First-principles data

[r²SCAN] Gd3Bi5O12 (I-43m): constant-volume specific heat (Cv, 298 K) = 0.243 J/g·K
[r2SCAN+rVV10] orthorhombic Ba4Gd2Cd3S10 (Cmc21): constant-volume specific heat (Cv, 298 K) = 0.293 J/g·K
[r2SCAN+rVV10] orthorhombic BaSrMgSe3 (Pnma): constant-volume specific heat (Cv, 298 K) = 0.294 J/g·K
[r2SCAN+rVV10] monoclinic Pb6SeS5 (C2/m): constant-volume specific heat (Cv, 298 K) = 0.196 J/g·K
[r²SCAN] triclinic potassium hydrogen selenite (KHSeO3) (P-1): constant-volume specific heat (Cv, 298 K) = 0.629 J/g·K
[r2SCAN+rVV10] monoclinic Ba2I3Br (C2/m): constant-volume specific heat (Cv, 298 K) = 0.201 J/g·K
[r²SCAN] tetragonal sodium tetrathiostannate (Na4SnS4) (P-421c): constant-volume specific heat (Cv, 298 K) = 0.616 J/g·K
[r²SCAN] chalcopyrite zinc silicon phosphide (I-42d): constant-volume specific heat (Cv, 298 K) = 0.535 J/g·K
[r²SCAN] Ge3SiO8 (P3221): constant-volume specific heat (Cv, 298 K) = 0.535 J/g·K
[r2SCAN+rVV10] In2AlSb3 (I-4m2): constant-volume specific heat (Cv, 298 K) = 0.228 J/g·K
[r2SCAN+U] monoclinic CuMgCoF6 (C2/c): constant-volume specific heat (Cv, 298 K) = 0.723 J/g·K
[r²SCAN] PbFCl-type NdSeF: constant-volume specific heat (Cv, 298 K) = 0.289 J/g·K
[r2SCAN+U] purpurite (manganese(III) phosphate): constant-volume specific heat (Cv, 298 K) = 0.646 J/g·K
[r²SCAN] rhombohedral Cu3NbSe3S (R3m): constant-volume specific heat (Cv, 298 K) = 0.337 J/g·K
[r²SCAN] Ca5P8 (C2/m): constant-volume specific heat (Cv, 298 K) = 0.641 J/g·K
[r2SCAN+rVV10] rhombohedral Ba3Pb2Cl10 (R-3m): constant-volume specific heat (Cv, 298 K) = 0.307 J/g·K
[r²SCAN] tetragonal holmium orthovanadate (HoVO4) (I41/a): constant-volume specific heat (Cv, 298 K) = 0.394 J/g·K
[r2SCAN+U] monoclinic BaV3O8 (P21/m): constant-volume specific heat (Cv, 298 K) = 0.530 J/g·K
[r2SCAN+rVV10] Nb3SeBr7 (P3m1): constant-volume specific heat (Cv, 298 K) = 0.282 J/g·K
[r²SCAN] Mg3HgO4 (Pmn21): constant-volume specific heat (Cv, 298 K) = 0.453 J/g·K
[r2SCAN+rVV10] BiSbTe3 (R3m): constant-volume specific heat (Cv, 298 K) = 0.172 J/g·K
[r²SCAN] trigonal calcium magnesium nitride (CaMg2N2) (P-3m1): constant-volume specific heat (Cv, 298 K) = 0.833 J/g·K
[r²SCAN] BaTeO4 (P21/c): constant-volume specific heat (Cv, 298 K) = 0.348 J/g·K
[r2SCAN+rVV10] tetragonal Cu2GaAlTe4 (I-42m): constant-volume specific heat (Cv, 298 K) = 0.258 J/g·K